Computed values

r²SCAN+rVV10 gives trigonal Cd4Hg3I2Te6 (No. 156) an E_f of -0.37 eV atom⁻¹.
r²SCAN+U gives monoclinic Cl2CrHO (No. 15) an E_f of -1.47 eV atom⁻¹.
DFT-r2SCAN gives orthorhombic MnN4VZn3 (No. 36) an E_f of -0.47 eV atom⁻¹.
DFT-r2SCAN gives triclinic F6HgSSi (No. 2) an E_f of -2.39 eV atom⁻¹.
r²SCAN+rVV10 gives triclinic O7TiY2 (No. 2) an E_f of -2.97 eV atom⁻¹.
r²SCAN+rVV10 gives orthorhombic FeMnTe2 (No. 51) an E_f of -0.22 eV atom⁻¹.
r²SCAN+rVV10 predicts that triclinic tin carbide (SnC) (No. 2) has an E_f of 0.07 eV atom⁻¹.
DFT-r2SCAN gives orthorhombic Ag5HgTi (No. 51) an E_f of -0.01 eV atom⁻¹.